{"formula": "LaAuAl4", "sg": "Cmcm", "xc": "r2SCAN", "density of states at the Fermi energy [per eV per atom]": 0.26}
{"formula": "Pt3AuB", "sg": "C2/m", "xc": "r2SCAN", "density of states at the Fermi energy [per eV per atom]": 0.30}
{"formula": "Hf3Au2Al4", "sg": "C2/m", "xc": "r2SCAN", "density of states at the Fermi energy [per eV per atom]": 0.40}
{"formula": "Mg4GaSn4", "sg": "I4/mmm", "xc": "r2SCAN", "density of states at the Fermi energy [per eV per atom]": 0.43}
{"formula": "CaCuZn", "sg": "C2/m", "xc": "r2SCAN", "density of states at the Fermi energy [per eV per atom]": 0.54}
{"formula": "Zr2Pd4Au3", "sg": "C2/m", "xc": "r2SCAN", "density of states at the Fermi energy [per eV per atom]": 0.42}
{"formula": "Hf3GeN", "sg": "Cmcm", "xc": "r2SCAN", "density of states at the Fermi energy [per eV per atom]": 0.40}
{"formula": "Sc5PdPt2", "sg": "Pbam", "xc": "r2SCAN", "density of states at the Fermi energy [per eV per atom]": 0.66}
{"formula": "LaIrZnAl", "sg": "R3m", "xc": "r2SCAN", "density of states at the Fermi energy [per eV per atom]": 0.48}
{"formula": "La2RhPt7Ge", "sg": "Amm2", "xc": "r2SCAN", "density of states at the Fermi energy [per eV per atom]": 0.43}
{"formula": "MgHf3Fe8", "sg": "R3m", "xc": "r2SCAN", "density of states at the Fermi energy [per eV per atom]": 0.60}
{"formula": "La8Sb3P3", "sg": "C2", "xc": "r2SCAN+rVV10", "density of states at the Fermi energy [per eV per atom]": 0.83}
{"formula": "PdSnSe4", "sg": "P2/m", "xc": "r2SCAN+rVV10", "density of states at the Fermi energy [per eV per atom]": 0.10}
{"formula": "Sr3ScZn4", "sg": "P4/mmm", "xc": "r2SCAN", "density of states at the Fermi energy [per eV per atom]": 0.63}
{"formula": "La2CoNi3Ge4", "sg": "P-4m2", "xc": "r2SCAN", "density of states at the Fermi energy [per eV per atom]": 0.56}
{"formula": "NiCu7", "sg": "Fm-3m", "xc": "r2SCAN", "density of states at the Fermi energy [per eV per atom]": 0.30}
{"formula": "BaAgRu2O8", "sg": "C2/m", "xc": "r2SCAN", "density of states at the Fermi energy [per eV per atom]": 0.45}
{"formula": "SrPdCuSbAs", "sg": "P4/nmm", "xc": "r2SCAN", "density of states at the Fermi energy [per eV per atom]": 0.28}
{"formula": "Zr4Rh3Pt", "sg": "Pm", "xc": "r2SCAN", "density of states at the Fermi energy [per eV per atom]": 0.75}
{"formula": "CuAu6Zn8", "sg": "R-3", "xc": "r2SCAN", "density of states at the Fermi energy [per eV per atom]": 0.30}
{"formula": "Ta4CrSi3", "sg": "I4/mcm", "xc": "r2SCAN", "density of states at the Fermi energy [per eV per atom]": 0.45}
{"formula": "BaZnIn2Sn", "sg": "Imm2", "xc": "r2SCAN", "density of states at the Fermi energy [per eV per atom]": 0.27}
{"formula": "In3Ga5", "sg": "P4/mmm", "xc": "r2SCAN", "density of states at the Fermi energy [per eV per atom]": 0.42}
{"formula": "Gd2FeCoSi2", "sg": "P-4m2", "xc": "r2SCAN", "density of states at the Fermi energy [per eV per atom]": 0.69}
{"formula": "Mg2Au4Zn3", "sg": "C2/m", "xc": "r2SCAN", "density of states at the Fermi energy [per eV per atom]": 0.25}
{"formula": "CoRhAs6", "sg": "C2/m", "xc": "r2SCAN", "density of states at the Fermi energy [per eV per atom]": 0.005}
{"formula": "hexagonal MnNiGe", "sg": "P63/mmc", "xc": "r2SCAN", "density of states at the Fermi energy [per eV per atom]": 0.31}
{"formula": "Nb4WGe3", "sg": "I4/mcm", "xc": "r2SCAN", "density of states at the Fermi energy [per eV per atom]": 0.58}
{"formula": "Ca2Mg3Pd4", "sg": "Cmce", "xc": "r2SCAN", "density of states at the Fermi energy [per eV per atom]": 0.33}
{"formula": "TiVMn2", "sg": "P4/mmm", "xc": "r2SCAN", "density of states at the Fermi energy [per eV per atom]": 0.65}
{"formula": "Nb3Rh2Pt3", "sg": "Pmmm", "xc": "r2SCAN", "density of states at the Fermi energy [per eV per atom]": 0.64}
{"formula": "Sr2Ir2Zn3Ga", "sg": "Cm", "xc": "r2SCAN", "density of states at the Fermi energy [per eV per atom]": 0.49}